tetragonal ordered LaGa0.5Al0.5O3 in P4/mmm, no. 123 was studied in DFT-PBEsol, where its average electron effective mass equals 0.53 m_e.

trigonal Sn2GeSeTe2 in P3m1, no. 156 was studied in PET-OMat-S (machine-learned potential), where its heat of formation equals -0.3 eV atom⁻¹.